Computed values

Within r²SCAN, a freestanding 0.49 nm (111) film of AlNb3 (Pm-3n, No. 223) (7 atomic layers, symmetric Al termination) is found to have a density of states at the Fermi level of 0.922 states/(eV atom). Randomly placed Pd atoms on Al sites in Al (Fm-3m) (2.9 per 100 lattice sites) was studied in LDA on PBEsol geometries, where its density of states at the Fermi level equals 0.40 states/(eV atom).